Simulation summary

Calculations on a H interstitial in ordered Mg0.75Hg0.25Se (Pmn21) with DD-RSH-CAM yield a (+1/-1) charge transition level above the VBM of 2.60 eV and a (+1/-1) charge transition level below the CBM of 0.69 eV.